GaNaTe2 in R-3m, lattice fixed to that of NaScTe2 by LDA → reflectance R at λ = 589 nm 40.05 %, refractive index n (λ = 589 nm) 3.759, optical constant k at λ = 589 nm 1.559, refractive index n (λ = 193 nm) 0.962, optical constant k at λ = 193 nm 1.950
SnPbGa2Rb2 in P4mm by r²SCAN+D3(BJ) (remark: doubtful) → reflectance R at λ = 589 nm 31.64 %, optical constant k at λ = 589 nm 1.437
CuAgSe2 in P21/c by PBEsol → reflectance R at λ = 589 nm 55.35 %, refractive index n (λ = 589 nm) 1.764, optical constant k at λ = 589 nm 2.857, refractive index n (λ = 193 nm) 1.447, optical constant k at λ = 193 nm 1.826
SnHgPb2S4 in Pmm2 by r2SCAN → reflectance R at λ = 589 nm 45.52 %, optical constant k at λ = 589 nm 1.895, refractive index n (λ = 193 nm) 1.097, optical constant k at λ = 193 nm 1.653
Cu4CaSbAs in Cmmm, P = 3 GPa by r2SCAN → reflectance R at λ = 589 nm 51.82 %, refractive index n (λ = 589 nm) 3.646, optical constant k at λ = 589 nm 2.947, refractive index n (λ = 193 nm) 1.581, optical constant k at λ = 193 nm 1.954
Al3Fe5 in Cmmm, +1.5% [001] uniaxial strain by BEEF-vdW (remark: doubtful) → reflectance R at λ = 589 nm 58.69 %, refractive index n (λ = 589 nm) 2.765, optical constant k at λ = 589 nm 3.550, refractive index n (λ = 193 nm) 1.914, optical constant k at λ = 193 nm 1.885
Cr3V5 in P4/mmm by r2SCAN (remark: doubtful: two programs disagree under PBEsol) → reflectance R at λ = 589 nm 57.48 %, refractive index n (λ = 589 nm) 3.975, optical constant k at λ = 589 nm 3.555, refractive index n (λ = 193 nm) 0.590, optical constant k at λ = 193 nm 2.425
RhIn in C2/m by r2SCAN → reflectance R at λ = 589 nm 52.09 %, refractive index n (λ = 589 nm) 2.360, optical constant k at λ = 589 nm 2.901, refractive index n (λ = 193 nm) 1.691, optical constant k at λ = 193 nm 2.067
WZr2Si2 in P4/mbm, under biaxial strain of +1.6% in the (001) plane by TM → reflectance R at λ = 589 nm 51.21 %, refractive index n (λ = 589 nm) 3.577, optical constant k at λ = 589 nm 2.894, refractive index n (λ = 193 nm) 2.251, optical constant k at λ = 193 nm 2.568
MoCl3 in Pm-3m, P = 1.5 GPa by PBEsol (remark: doubtful: two programs disagree under PBEsol) → reflectance R at λ = 589 nm 42.54 %, optical constant k at λ = 589 nm 0.610
ZnAl2GeO6 in P-3m1 by r²SCAN+D3(BJ) → reflectance R at λ = 589 nm 7.710 %, refractive index n (λ = 589 nm) 1.768, optical constant k at λ = 589 nm 0.023, refractive index n (λ = 193 nm) 2.068, optical constant k at λ = 193 nm 0.346
Pb2TiCaO6 in F-43m by HSE06+BSE → reflectance R at λ = 589 nm 18.70 %, refractive index n (λ = 589 nm) 2.524
Au3Al in Immm by r²SCAN+rVV10 → reflectance R at λ = 589 nm 66.14 %, refractive index n (λ = 589 nm) 2.118, optical constant k at λ = 589 nm 3.912, refractive index n (λ = 193 nm) 1.581, optical constant k at λ = 193 nm 1.580
In2Ca3O6 in I4/mmm, P = 3 GPa by HSE06 → reflectance R at λ = 589 nm 9.964 %, refractive index n (λ = 589 nm) 1.923, optical constant k at λ = 589 nm 0.000, refractive index n (λ = 193 nm) 2.313, optical constant k at λ = 193 nm 0.359
PtMn7 in P4/mmm by PBEsol (remark: not the ground state; doubtful) → reflectance R at λ = 589 nm 69.00 %, refractive index n (λ = 589 nm) 4.171, optical constant k at λ = 589 nm 5.203, refractive index n (λ = 193 nm) 1.053, optical constant k at λ = 193 nm 2.241
In2Al6Sb5As3 in P3m1, -0.5% biaxial strain in the (0001) plane by PBEsol → reflectance R at λ = 589 nm 40.15 %, refractive index n (λ = 589 nm) 4.405, optical constant k at λ = 589 nm 0.473, refractive index n (λ = 193 nm) 0.913, optical constant k at λ = 193 nm 2.305
AlAu6 in R-3, P = 10 GPa by r2SCAN → reflectance R at λ = 589 nm 77.88 %, optical constant k at λ = 589 nm 3.559, refractive index n (λ = 193 nm) 1.698, optical constant k at λ = 193 nm 1.452
PtMo3B4 in Pmmm, +1.5% [100] uniaxial strain by OFR2 → reflectance R at λ = 589 nm 60.80 %, refractive index n (λ = 589 nm) 3.244, optical constant k at λ = 589 nm 3.884, refractive index n (λ = 193 nm) 2.030, optical constant k at λ = 193 nm 2.314
SnSi5C2 in Pmm2, shear strain of +3.6% between the [010] and [100] directions by PBEsol → reflectance R at λ = 589 nm 65.01 %, refractive index n (λ = 589 nm) 3.392, optical constant k at λ = 589 nm 4.414, refractive index n (λ = 193 nm) 0.798, optical constant k at λ = 193 nm 2.615
Ti3Sc2N4 in P-3m1, lattice fixed to that of Sc2Zr3N4 by r2SCAN → reflectance R at λ = 589 nm 32.89 %, refractive index n (λ = 589 nm) 2.460, optical constant k at λ = 589 nm 1.640, refractive index n (λ = 193 nm) 2.193, optical constant k at λ = 193 nm 1.857
InFeLu2 in P4/mmm, lattice fixed to that of Sc2FeIn by r2SCAN → reflectance R at λ = 589 nm 45.51 %, refractive index n (λ = 589 nm) 3.172, optical constant k at λ = 589 nm 2.425, refractive index n (λ = 193 nm) 1.405, optical constant k at λ = 193 nm 2.143
ScLaOSe2 in P4/nmm by PBEsol → reflectance R at λ = 589 nm 33.88 %, refractive index n (λ = 589 nm) 3.695, optical constant k at λ = 589 nm 0.556, refractive index n (λ = 193 nm) 1.997, optical constant k at λ = 193 nm 1.764
graphite (C) in P63/mmc, +0.75% uniaxial strain along [1-100] by r²SCAN+rVV10 → reflectance R at λ = 589 nm 27.12 %, refractive index n (λ = 589 nm) 2.492, optical constant k at λ = 589 nm 1.218, refractive index n (λ = 193 nm) 0.827, optical constant k at λ = 193 nm 0.604; vs experiment: unstrained C (graphite, P63/mmc): refractive index = 2.5 (at 589 nm)
GaZnRh2Ti2 in C2/m by r2SCAN → reflectance R at λ = 589 nm 52.68 %, optical constant k at λ = 589 nm 3.026, refractive index n (λ = 193 nm) 1.233, optical constant k at λ = 193 nm 2.146
NiCuYBaO5 in P4mm by r2SCAN → reflectance R at λ = 589 nm 43.17 %, refractive index n (λ = 589 nm) 1.387, refractive index n (λ = 193 nm) 1.960, optical constant k at λ = 193 nm 0.463
AuAg2SnBi in P3m1, on the lattice of AuIn2SnBi by PBEsol → reflectance R at λ = 589 nm 81.25 %, refractive index n (λ = 589 nm) 1.068, optical constant k at λ = 589 nm 4.303, refractive index n (λ = 193 nm) 0.633, optical constant k at λ = 193 nm 1.491
L12 PbPd3 by AM05 → reflectance R at λ = 589 nm 70.28 %, refractive index n (λ = 589 nm) 3.083, optical constant k at λ = 589 nm 4.983, refractive index n (λ = 193 nm) 1.174, optical constant k at λ = 193 nm 1.817
BAl4N2P3 in I-4m2 by r2SCAN → reflectance R at λ = 589 nm 24.04 %, refractive index n (λ = 589 nm) 2.894, optical constant k at λ = 589 nm 0.275, refractive index n (λ = 193 nm) 2.584, optical constant k at λ = 193 nm 2.453
LiMnPO in Pmma by r2SCAN → reflectance R at λ = 589 nm 41.36 %, refractive index n (λ = 589 nm) 3.812, optical constant k at λ = 589 nm 1.687, refractive index n (λ = 193 nm) 1.319, optical constant k at λ = 193 nm 1.309
CuZn5 in Cmmm, on the lattice of AgZn5 by PBEsol → reflectance R at λ = 589 nm 89.00 %, refractive index n (λ = 589 nm) 0.876, optical constant k at λ = 589 nm 5.325, refractive index n (λ = 193 nm) 0.338, optical constant k at λ = 193 nm 1.834
AlNi5Se2 in I4/mmm, under biaxial strain of +1.5% in the (001) plane by rev-vdW-DF2 → reflectance R at λ = 589 nm 61.21 %, refractive index n (λ = 589 nm) 2.555, optical constant k at λ = 589 nm 3.703, refractive index n (λ = 193 nm) 1.694, optical constant k at λ = 193 nm 1.607
BiTiCa2O6 in R3 by r2SCAN → reflectance R at λ = 589 nm 29.63 %, refractive index n (λ = 589 nm) 2.865, optical constant k at λ = 589 nm 1.161, refractive index n (λ = 193 nm) 2.012, optical constant k at λ = 193 nm 1.186